Calculated properties

Task: estimate the WC result for O2 Pb1 Sn1 Sr6 (#225).
Answer: energy relative to the composition-weighted average of Sr$_3$PbO and Sr$_3$SnO in their Pm$\bar{3}$m forms 0.219 meV atom⁻¹